Simulation summary

With rev-vdW-DF2, we obtain for the dissociation of adsorbed CH3OH into adsorbed CH3O and H on F-precovered Mo(110) (10.7 F atoms per nm²) (1.12 nm² cell) (remark: this method missed its lab check on clean surfaces' barriers; the layer has a lower arrangement that the search missed; the barrier may be too high, as the path starts above the reactants' lowest state; counts from the reactant's rearranged layer; the top may be too high, as its layer is in a higher form than the reactant's; any barrier to entering the layer is left out) an energy of the transition state relative to the gas-phase reactant of -0.28 eV.
With r2SCAN+rVV10//rev-vdW-DF2, we obtain for Rh(CH2CHCH2)3(a) → Rh(CH2CHCH2)2(a) + CH2CHCH2(a) on oxygen-precovered rhodium (111) at 5.1 O nm⁻² (1.57 nm² cell) (remark: the same calculation in rev-vdW-DF2 missed its lab check on clean surfaces' barriers; any barrier to entering the layer is left out; only an estimate, as no saddle converged; the slab's lower magnetic state isn't used) an energy of the transition state relative to the gas-phase reactant of -1.18 eV.